Computed values

Compound; Case; Functional; Remark; Equilibrium charge state for any Fermi level position in the Si gap [e]
selenium substituting for silicon with added hydrogen close to the interface between SiO2 and Si(001); distance from interface 1 into the Si: 3.7 Å; HISS; "one site in one model; shallow levels aren't counted"; 1